Compound  Space group  Method  States at the Fermi level [per eV per atom]
Mn₂RhGe  F4̄3m  r2SCAN  0.41
PtAu₄  Cmmm  r2SCAN  0.34
La₂NiCu₃As₄  P4̄m2  r2SCAN  0.28
La₃PdSn₃Ge₂  P6̄2m  r2SCAN  0.48
Rh₄Zn₃In  R3̄m  r2SCAN  0.39
DyPdZn  P-62m  r2SCAN  0.69
HfFe2P2  I4/mmm  r2SCAN  0.39
La₃CSb  Cmcm  r2SCAN+rVV10  0.64
BaRhPdAs₂  I4̄m2  r2SCAN  0.75
La₆Al₂O  Fm3̄m  r2SCAN  0.82
NiSi3P2  P1  r2SCAN  0.033
Ca6RhAu5  Immm  r2SCAN  0.58